Computed values

Crystal  Case  Theory  Remark  O 1s XPS binding energy shift (initial-state approximation) referenced to the mean of all O sites in the defect-free film [eV]  O 1s binding energy shift in the initial-state approximation, relative to the same atom without the defect [eV]
amorphous indium-zinc oxide (5:1 In:Zn)  O atom (bonded to 3 In and 1 Zn; 3.01 Å from the defect) at an O vacancy (charge +2; the missing O was bonded to 2 In and 1 Zn; nearest metals Zn at 2.1 Å, In at 2.5 Å, In at 2.5 Å, Zn at 2.6 Å and In at 3.4 Å)  r2SCAN  not checked against measurements; a learned potential made the glass; without the cell's charged background, about 0.2 eV higher per unit of positive charge; with the core hole its sign may differ  -0.20  0.27
amorphous indium-zinc oxide (2:1 In:Zn)  O atom (bonded to 3 In and 1 Zn; 3.04 Å from the defect) at interstitial H (charge -1; as a hydroxyl; nearest metals In at 2.5 Å, Zn at 2.5 Å, In at 2.6 Å, In at 2.7 Å and In at 3.0 Å)  r2SCAN  not checked against measurements; a learned potential made the glass; it may ionize in a larger cell; metals trap two of the electrons, and in HSE06 such forms are almost never as stable as charge +1; without the cell's charged background, about 0.2 eV higher per unit of positive charge; with the core hole its sign may differ  -0.41  -0.28
amorphous InGaZnO4 (cooled at 270 K/ps)  O atom (bonded to 2 In, 1 Ga and 1 Zn; 3.04 Å from the defect) at an O vacancy with one H 4.0 Å away (charge -1; as H on metal; the missing O was bonded to 2 In and 1 Ga; the metals nearest to the vacant site are Zn at 1.7 Å, In at 2.0 Å, In at 2.5 Å, Zn at 3.0 Å and Ga at 3.5 Å)  r2SCAN  not checked against measurements; a learned potential made the glass; it may ionize in a larger cell; metals trap two of the electrons, and in HSE06 such forms are almost never as stable as charge +1; without the cell's charged background, about 0.2 eV higher per unit of positive charge; with the core hole its sign may differ  -0.03  -0.17
amorphous In2O3  O atom (bonded to 4 In; 3.41 Å from the defect) at an O vacancy with one H 2.5 Å away (charge -1; as H on metal; the missing O was bonded to 3 In; the metals nearest to the vacant site are In at 1.7 Å, In at 2.0 Å, In at 2.5 Å, In at 3.3 Å and In at 4.0 Å)  r2SCAN  not checked against measurements; a learned potential made the glass; it may ionize in a larger cell; metals trap two of the electrons, and in HSE06 such forms are almost never as stable as charge +1; without the cell's charged background, about 0.2 eV higher per unit of positive charge; with the core hole its sign may differ  -0.43  -0.06
amorphous Ga-Zn oxide (Ga:Zn = 1:5)  O atom (bonded to 1 Ga and 2 Zn; to 1 Ga and 3 Zn without the defect; 3.77 Å from the defect) at interstitial H (charge -1; as a hydroxyl; nearest metals Zn at 2.4 Å, Zn at 2.6 Å, Zn at 2.7 Å, Zn at 2.7 Å and Zn at 2.7 Å)  r2SCAN  not checked against measurements; a learned potential made the glass; metals trap two of the electrons, and in HSE06 such forms are almost never as stable as charge +1; includes a lasting rearrangement of the glass; without the cell's charged background, about 0.2 eV higher per unit of positive charge; with the core hole its sign may differ  0.08  -0.33
amorphous In-Ga-Zn oxide (In:Ga:Zn = 3:1:1)  O atom (neighbours Ga at 1.82 Å (which has 4 O), Zn at 2.04 Å (4 O), In at 2.20 Å (6 O), In at 2.64 Å (5 O); 2.39 Å from the defect) at interstitial H (charge -1; as H on metal; nearest metals Zn at 1.9 Å, In at 1.9 Å, In at 2.1 Å, In at 3.1 Å and In at 3.2 Å)  r2SCAN  not checked against measurements; a learned potential made the glass; usually not the lowest form at this charge; includes a lasting rearrangement of the glass; without the cell's charged background, about 0.2 eV higher per unit of positive charge; with the core hole its sign may differ  -0.45  -0.30
non-crystalline Ga2O3  O atom (bonded to 3 Ga; 3.76 Å from the defect) (the lower in shift of 2 such) at interstitial H (charge -1; as a hydroxyl; nearest metals Ga at 2.3 Å, Ga at 2.3 Å, Ga at 2.4 Å, Ga at 2.5 Å and Ga at 2.9 Å)  r2SCAN  not checked against measurements; a learned potential made the glass; metals trap two of the electrons; includes a lasting rearrangement of the glass; without the cell's charged background, about 0.2 eV higher per unit of positive charge; with the core hole its sign may differ  0.07  -0.04
a-InGaZnO (In:Ga:Zn = 4:1:1)  O atom (bonded to 3 In; 3.37 Å from the defect) at an O vacancy (charge 0; the missing O was bonded to 4 In; nearest metals In at 1.9 Å, In at 2.2 Å, In at 2.3 Å, In at 2.7 Å and In at 3.9 Å)  r2SCAN  not checked against measurements; a learned potential made the glass; with the core hole its sign may differ  -0.38  0.14